DFT results

1. Tl4YAc3S8 (R-3m): r2SCAN+rVV10 formation energy -1.71 eV per atom